r2SCAN+D3(BJ) predicts that InGaPAs (Cm, monoclinic) has a formation energy from the elements of -0.4 eV per atom.

DFT-PBE predicts that In3Ga2N3As2 (Imm2, orthorhombic) has a formation energy from the elements of 0.0 eV per atom.

SCAN gives Zr3TaTe8 (P2/m, monoclinic) (remark: doubtful: it includes the strain energy of another functional's geometry) a formation energy from the elements of -0.8 eV per atom.

AM05 gives Mg4NAsCl2 (I-4m2, tetragonal) a formation energy from the elements of -1.0 eV per atom.

SCAN predicts that Ta6WC7 (C2/m, monoclinic) (remark: doubtful: it includes the strain energy of another functional's geometry) has a formation energy from the elements of -0.5 eV per atom.

PBE+D3(BJ) gives TiMoS4 (Pm, monoclinic) a formation energy from the elements of -1.1 eV per atom.

BLYP gives ZnScGaO4 (R3m, rhombohedral) (remark: doubtful: it includes the strain energy of another functional's geometry) a formation energy from the elements of -2.4 eV per atom.

PET-OMat-S (machine-learned potential) predicts that VFe5Co4 (P4/mmm) has a formation energy from the elements of -0.1 eV per atom.

MACE-MPA-0 (machine-learned potential) gives a sheet of GeBiInTe4 a formation energy from the elements of -0.2 eV per atom.

DFT-r2SCAN predicts that CoCu2 (Fm-3m, cubic) (remark: doubtful: it includes the strain energy of another functional's geometry) has a formation energy from the elements of 0.6 eV per atom.

DFT-PBE predicts that TaNbP2 (C2) has a formation energy from the elements of -1.0 eV per atom.

DFT-PBEsol predicts that Pb2HgSeTe2 (P3m1, trigonal) has a formation energy from the elements of -0.2 eV per atom.

PBE+U gives EuFe2Co2Ge2 (Pnnm, orthorhombic) a formation energy from the elements of -0.2 eV per atom.

SevenNet-l3i5 (machine-learned potential) gives AlInGaN3 (I4mm, tetragonal) a formation energy from the elements of -0.2 eV per atom.

PET-MAD-S 1.6 (machine-learned potential) predicts that MgPtAs2 (R3m, rhombohedral) has a formation energy from the elements of -0.1 eV per atom.

PET-OMat-S (machine-learned potential) predicts that Hf2WMoN4 (C2/m, monoclinic) has a formation energy from the elements of -0.8 eV per atom.

DFT-r2SCAN predicts that Ru3SiGe4 (P3m1, trigonal) has a formation energy from the elements of 0.1 eV per atom.

DFT-PBEsol gives PbSiGe2 (R3m, rhombohedral) a formation energy from the elements of 0.2 eV per atom.

SevenNet-l3i5+D3(BJ) (machine-learned potential) gives In6TeSSe4 (Cm, monoclinic) a formation energy from the elements of -0.5 eV per atom.

DFT-r2SCAN predicts that SnSi2Ge3 (I-4m2, tetragonal) (remark: doubtful: it includes the strain energy of another functional's geometry) has a formation energy from the elements of 0.1 eV per atom.

SevenNet-l3i5 (machine-learned potential) gives W2As3 (C2/m) a formation energy from the elements of -0.1 eV per atom.

SevenNet-l3i5 (machine-learned potential) predicts that GeHf2N4 (P2_1/m, monoclinic) has a formation energy from the elements of -1.0 eV per atom.

PBE+U predicts that CsPtCoF5 (Imma, orthorhombic) has a formation energy from the elements of -2.2 eV per atom.

DFT (LDA) gives Ge4SSeTe2 (C2/m, monoclinic) a formation energy from the elements of -0.2 eV per atom.